Simulation summary

r2SCAN shifted to the HSE06 gap run on LiAmCl4 (I41/a) finished: real part of the refractive index at 589 nm with the electric field perpendicular to c = 1.82, refractive index along the c axis at 589 nm = 1.88
r²SCAN run on monoclinic Y3Pd7 (#12) finished: Y 4d partial density of states at the Fermi level per eV per Y atom = 0.43, Pd 4d partial density of states at the Fermi level per eV per Pd atom = 0.099
r²SCAN run on tetragonal Mg2HfPd3 (#123) finished: avg. Bader vol. (Mg) = 5.8 Å³, avg. Bader vol. (Hf) = 13.3 Å³, avg. Bader vol. (Pd) = 25.4 Å³
r²SCAN run on rhombohedral Sr6YAl(BO3)6 (#148) finished: dE_g/dP = 94.5 meV/GPa, calculated hydrostatic deformation potential of the gap (dE_g/dlnV) = -8.63 eV, calculated volume deformation potential of the minimum direct band gap = -8.75 eV, bulk modulus (K) = 91.3 GPa
r²SCAN run on Sc3FeCo8 (R3m) finished: D(EF) = 0.99 per eV per atom
r2SCAN+rVV10 run on monoclinic Ba3Te2F2 (#12) finished: effective mass of electrons along the crystallographic b axis = 0.28 m₀, electron effective mass in a direction tilted 10 degrees from the c axis = 0.56 m₀, electron effective mass at 10° from the normal to the bc plane = 0.95 m₀
r2SCAN+U run on YCoF6 (C2) finished: Y 4d orbital occupancy per atom = 0.9, centre of gravity of the occupied Y 4d states with respect to the top of the valence band = -2.55 eV, Co 3d orbital occupancy per atom = 6.6, centre of gravity of the occupied Co 3d states with respect to the top of the valence band = -4.29 eV, F 2p orbital occupancy per atom = 5.6, centre of gravity of the occupied F 2p states with respect to the top of the valence band = -1.98 eV
r²SCAN run on Sc3PtC4 (Immm) finished: Sc 3d partial density of states at the Fermi level per eV per Sc atom = 0.25, Pt 5d partial density of states at the Fermi level per eV per Pt atom = 0.15, C 2p partial density of states at the Fermi level per eV per C atom = 0.092
r2SCAN+rVV10 run on cubic Cs2PaUSe6 (#225) finished: nearest-neighbour U–Se distance = 2.73 Å, nearest-neighbour Pa–Se distance = 2.75 Å, nearest-neighbour Cs–Se distance = 3.87 Å
r²SCAN run on tetragonal Fe3Rh4 (#139) finished: abs. cross section per particle volume (small sphere in water, 400–700 nm) = 12 μm²/μm³, abs. cross section per particle volume (small sphere in water, 700–1350 nm) = 3.3 μm²/μm³
r²SCAN run on MgMoRh6 (P4/mmm) finished: avg. Bader vol. (Mg) = 4.9 Å³, avg. Bader vol. (Mo) = 12.3 Å³, avg. Bader vol. (Rh) = 15.9 Å³
r²SCAN run on orthorhombic BiCuSF2 (#63) finished: mh* along a = 0.63 m₀, c-axis hole mass mh,c = 1.2 m₀, hole effective mass along b = 4.0 m₀